Calculated properties

β-SiC, Ru on the Si site (Ru<sub>Si</sub>), 3C polytype, charge +1, spin 1/2, about D2d symmetry, nucleus: Ru with 4 C at 1.96 Å, part of the defect and with the most spin by DD-PBE0 on HSE06 geometries (remark: not checked against measurements) -> ¹⁰¹Ru nuclear quadrupole coupling constant e²qQ/h 163 MHz